## Mg2CrI6 [C2/m]
r2SCAN+rVV10 results
average volume per atom: 33.9 A^3/atom